First-principles data

formula, method, remark, "adatom adsorption energy, E_ads = E(slab+atom) − E(slab) − E(atom) [eV]"
a single W adatom on Mo(110) under 3% of biaxial compression, r2SCAN+rVV10, this method missed its lab check on metal adatoms, -6.364